Calculated properties

Calculations on La2MgRuC (P4/mmm) with DFT-r2SCAN yield a mean atoms-in-molecules (AIM) charge on La of 1.22 e, a mean atoms-in-molecules (AIM) charge on Mg of -0.17 e, a mean atoms-in-molecules (AIM) charge on Ru of -0.86 e and a mean atoms-in-molecules (AIM) charge on C of -1.41 e.
With r2SCAN with spin–orbit coupling, we obtain for tetragonal TiMnCu4Al2 (No. 123) a magnetocrystalline anisotropy coefficient of -0.10 MJ/m³, a magneto-crystalline anisotropy energy E_MCA of -0.067 meV per magnetic atom and a magnetic polarization J (spin only) of 0.46 T.
With r2SCAN+U, we obtain for tetragonal Ba2AgPuO6 (No. 87) a shortest Pu–O distance of 2.01 Å, a shortest Ag–O distance of 2.35 Å and a shortest Ba–O distance of 2.77 Å.
With DFT-r2SCAN, we obtain for rhombohedral SrMgPdGa (No. 160) a saturation magnetic polarisation J_s of 0.022 T and a Fermi-level spin polarization of -40 %.
Calculations on tetragonal Fe2Ni9Sn (No. 123) with DFT-r2SCAN yield a computed electronic band gap E_g with SOC included of 0.00 eV.
With DFT-r2SCAN, we obtain for orthorhombic TaFe5 (No. 65) a Ta-5d N(E_F) per eV per Ta atom of 0.47 and a Fe-3d N(E_F) per eV per Fe atom of 0.39.
With DFT-r2SCAN, we obtain for orthorhombic LaY3In2 (No. 26) a mean atoms-in-molecules (AIM) charge on La of 0.74 e, a mean atoms-in-molecules (AIM) charge on Y of 1.26 e and a mean atoms-in-molecules (AIM) charge on In of -2.25 e.
Calculations on β-BaCu4S3 with DFT-HSE06 yield a computed minimum direct band gap of 1.19 eV and a computed electronic band gap E_g with SOC included of 0.88 eV.
Calculations on GdTiO3Cl (C2/m) with DFT-r2SCAN yield an average Bader volume of Gd of 15.1 Å^3, an average Bader volume of Ti of 7.0 Å^3, an average Bader volume of O of 13.8 Å^3 and an average Bader volume of Cl of 27.9 Å^3.
Calculations on Y3Au2Si3 (Cmcm) with DFT-r2SCAN yield a maximum ρλ over the transport axes of 34.3 ×10⁻¹⁶ Ω m² and a current spin polarization of 26 %.
With DFT-r2SCAN, we obtain for monoclinic Cs2H2P2O7 (No. 15) an effective hole mass m_h parallel to [10−1] of 5.1 mₑ and a m*_h,b of 36 mₑ.
With r2SCAN shifted to the HSE06 gap with spin–orbit coupling, we obtain for hexagonal KPbSb (No. 186) a long-wavelength refractive index of 3.81, a high-frequency relative permittivity of 14.5, a real part of the complex refractive index at 589 nm of 3.73, a birefringence in the long-wavelength limit of 0.935, a 589 nm birefringence of 1.166 and an E_onset (direct absorption, α = 1/μm) of 0.35 eV.
Calculations on orthorhombic Y4PdS3 (No. 65) with DFT-r2SCAN yield a ΔH_f of -1.89 eV per atom.
With DFT-r2SCAN, we obtain for hexagonal Pd2SnSb (No. 187) an average volume per atom of 20.3 A^3/atom.
Calculations on orthorhombic MnIn2Cl4 (No. 55) with r2SCAN+U+rVV10 yield an electron DOS effective mass of 0.80 mₑ, a conduction-band effective DOS at 300 K of 1.8e+19 cm^-3, a gap to the next-higher conduction band in the same spin channel of 0.12 eV, a hole effective mass m_h* of 0.44 mₑ, a density-of-states mass m_d* for holes of 0.45 mₑ and a valence band effective density of states N_v at 300 K of 7.5e+18 cm^-3.
Calculations on tetragonal Sr2MgPt4As3 (No. 115) with DFT-r2SCAN yield a maximum ρλ over the transport axes of 22.5 ×10⁻¹⁶ Ω m².